formula	symmetry	case	method	calculated bandgap energy [eV]	observed
tetragonal AuZn	P4/nmm	on the lattice of AuAl	optB88-vdW	0.00	unstrained AuZn (CsCl type, Pm-3m): band gap = 0 eV (a metal, no gap)